Calculated properties

crystal & space group & method & result & experiment \\
\hline
AgVF7 & Imma & r²SCAN+U & largest altermagnetic splitting between spin-up and spin-down bands 0.19 eV; mean altermagnetic spin-splitting energy ⟨ΔE⟩ 0.031 eV; energy of the lowest non-altermagnetic order relative to the lowest altermagnetic order -0.4 meV per magnetic atom & - \\
PaOs$_{4}$B$_{4}$ & P4$_{2}$/n & PBEsol & net spin moment 0.00 μB per atom & - \\
CsLiTe$_{2}$ & I4/mcm & r2SCAN & heat of formation -0.94 eV/atom & - \\
FeCl$_{2}$ (ferrous chloride) & P4$_{2}$/nmc & r²SCAN+U+rVV10 & density ρ 2.88 g/cc; E$_{compound}$ − E$_{competing}$ phases 92 meV/atom & FeCl2 (hexagonal, R-3m): density 3.16 g/cm³ (298 K) \\
MnAlF5 & Cmcm & r²SCAN+U+rVV10 & heat of formation -3.47 eV/atom & - \\
PbGeF$_{6}$ & R$\bar{3}$ & HSE06 & heat of formation -2.56 eV/atom & - \\
K$_{2}$ReBr$_{6}$ (potassium hexabromorhenate) & P2$_{1}$/c & PBE & density ρ 3.98 g/cc; E$_{compound}$ − E$_{competing}$ phases -26 meV/atom; cohesive energy 2.98 eV/atom & K2ReBr6 (J1_1 type, Fm-3m): density 4.4 g/cm³ (X-ray density) \\
TlNbB2O6 & Pmn21 & r²SCAN+rVV10 & theoretical lowest direct bandgap 3.83 eV & - \\
Mn$_{5}$O$_{8}$ & R$\bar{3}$m & HSE06 & E$_{g}$^HSE06 1.55 eV & - \\
Na$_{2}$ZnSn$_{2}$S$_{6}$ & Fdd2 & r²SCAN+rVV10 & net spin moment 0.00 μB per atom & - \\
KNi$_{3}$CrO$_{8}$ & Cm & r2SCAN & net spin moment 0.23 μB per atom & - \\
bromellite (beryllium oxide) & - & diffusion Monte Carlo on cohesion (with LDA's fixed nodes) & cohesive energy E$_{coh}$ from diffusion quantum Monte Carlo 6.12 eV/atom & cohesive energy 1172 kJ/mol, or 6.073 eV per atom (heats of formation) \\